Simulation summary

UCu5 (F-43m), neutral U vacancy, 24-atom cell, U-rich by DFT-HSE06 (remark: doubtful: it includes the strain energy of another functional's geometry) → formation energy -3.41 eV
ZnIrF6 (R-3), neutral Cu interstitial, 32-atom cell, from the pure elements by MACE-MPA-0 (machine-learned potential) → formation energy 0.34 eV
CaCuBi (No. 157), neutral calcium vacancy, supercell size: 27 atoms, reference: pure elements by DFT-PBEsol → formation energy 2.15 eV
Ni3Cu (I4/mmm), neutral Ni vacancy (site 2 of 3), 32-atom cell, Ni-rich by MACE-MPA-0 (machine-learned potential) → formation energy 1.37 eV
In2GaAl3Sb6 (Pmm2), neutral Sb-on-Al antisite (site 1 of 2), 48-atom cell, from the pure elements by r2SCAN+D4 → formation energy 1.90 eV
GaAlP2 (C2), neutral Al vacancy (site 1 of 4), 32-atom cell, from the pure elements by DFT-PBEsol → formation energy 4.73 eV
Zr₆RhSb₂ (No. 157), neutral zirconium vacancy (13-fold site), supercell size: 27 atoms, reference: pure elements by DFT-PBEsol → formation energy 2.97 eV
Y₄PtSe₂S (No. 10), neutral sulfur vacancy, supercell size: 32 atoms, reference: pure elements by DFT-PBEsol → formation energy 4.63 eV
W₂TiSi₂C₅ (No. 160), neutral tungsten-on-silicon antisite (site 1 of 2), supercell size: 40 atoms, reference: pure elements by DFT-HSE06 (remark: doubtful: it includes the strain energy of another functional's geometry) → formation energy 1.60 eV
Ti₂VMo₅N₄ (No. 25), neutral titanium vacancy (site 2 of 2), supercell size: 24 atoms, reference: pure elements by OFR2 (remark: doubtful: it includes the strain energy of another functional's geometry) → formation energy 3.46 eV
MgZn₃SeTe₃ (No. 25), neutral zinc-on-magnesium antisite, supercell size: 32 atoms, reference: pure elements by r2SCAN+SOC (remark: doubtful: it includes the strain energy of another functional's geometry) → formation energy 1.17 eV
Cd₃S₂Te (No. 186), neutral sulfur vacancy (site 2 of 2), supercell size: 48 atoms, reference: pure elements by DFT-PBEsol → formation energy 2.71 eV
CaLa₂SnO (No. 123), neutral calcium vacancy, supercell size: 30 atoms, reference: pure elements by DFT-r2SCAN → formation energy -0.11 eV
Ta₇W₅ (No. 65), neutral tungsten-on-tantalum antisite (next to 8 Ta), 24-atom simulation cell, W-rich chemical potentials by PET-OMat-S (machine-learned potential) → formation energy -0.33 eV
Sc2InN3 (C2/c), neutral In-on-Sc antisite (site 2 of 2), 36-atom cell, from the pure elements by TM (remark: doubtful: it includes the strain energy of another functional's geometry) → formation energy 4.31 eV
LaPtSn (No. 157), neutral lanthanum vacancy, supercell size: 27 atoms, reference: pure elements by DFT-HSE06 (remark: doubtful: it includes the strain energy of another functional's geometry) → formation energy 3.77 eV